First-principles data

orthorhombic HfO<sub>2</sub> (Pca2<sub>1</sub>), oxygen monovacancy complexed with a silicon substitutional on hafnium (V<sub>O</sub>–Si<sub>Hf</sub>), charge -3, spin 1/2, on the O site with 3 Hf at a mean 2.10 Å, about C1 symmetry, nucleus: O with 3 Hf at 2.06 to 2.11 Å, 2.93 Å from the atom with the most spin by r²SCAN on HSE06 geometries (remark: the electron may be partly the host's own) -> atomic spin population (Voronoi partitioning) 0.022 electrons